{"formula": "Ru(Me-amd)2(CO) adsorbed on Ru(0001)", "case": "Me-amd: N,N'-dimethylacetamidinate", "xc": "optB88-vdW//rev-vdW-DF2", "remark": "the same calculation in rev-vdW-DF2 missed its lab check", "ΔE_f (vs. Ru(s), CH4(g), NH3(g), H2O(g), H2(g)) [eV]": 7.14}
{"formula": "F_O in a-InGaZnO4", "case": "at an O site originally bonded to Zn at 1.91 Å, In at 2.16 Å, In at 2.16 Å, In at 2.29 Å, Fermi level at the conduction band minimum, against ½F2 and ½O2", "xc": "HSE06 (relaxed in HSE06)", "remark": "a learned potential made the glass; not checked against measurements; one site in one model", "formation energy of the defect in the +1 charge state [eV]": -0.71}
{"formula": "CF3C(O)CC(CF3)O on Rh(111)", "xc": "optB88-vdW//rev-vdW-DF2", "remark": "the same calculation in rev-vdW-DF2 missed its lab check", "ΔE_form (ref. H2O(g), CH4(g), HF(g), H2(g)) [eV]": 8.67}
{"formula": "MoCl2 on Mo(110)", "xc": "optB88-vdW//rev-vdW-DF2", "remark": "the same calculation in rev-vdW-DF2 missed its lab check", "E_f [reference phases: Mo(s), HCl(g), H2(g)] [eV]": -3.10}